[r²SCAN+rVV10] Ag2TeSeS2 (space group Cc): bulk modulus = 26 GPa